First-principles data

According to ωB97X-D3(BJ), gaseous InH2(OMe) (name: dihydrido(methoxo)indium) has a Hirshfeld atomic charge of In of 0.58 e, a minimum q_Hirshfeld among terminal H ligands of the central In atom of -0.13 e, a highest Hirshfeld (stockholder) charge on a single-atom hydrogen ligand of the indium center of -0.12 e and a Hirshfeld charge on the methoxy ligand of -0.34 e.
At the ωB97X-D3(BJ) level, gaseous InMe2(SMe)⁻ (doublet, anion of: (methanethiolato)dimethylindium) shows a Hirshfeld atomic charge of In of 0.12 e, a Hirshfeld partial charge on each Me ligand of -0.33 e, a Hirshfeld charge on the methanethiolato ligand of -0.45 e, a Hirshfeld Nα − Nβ for the In atom of 0.71, a Hirshfeld spin population per CH3 ligand of 0.1 and a Hirshfeld spin population on the methanethiolato ligand of 0.09.